First-principles data

crystal; space group; method; result
rhombohedral NaBrF2; R-3m; DFT (PBEsol); V/N 18.2 A^3/atom
tetragonal K2Ba2SbBi; P4mm; r2SCAN meta-GGA; electron band mass 0.26 mₑ
tetragonal Cs2IrCl4IBr; I4mm; r2SCAN meta-GGA; formation energy from the elements -1.36 eV per atom
cubic Hf4BO3; Pm-3m; SevenNet-0 (machine-learned potential); formation energy from the elements -1.95 eV per atom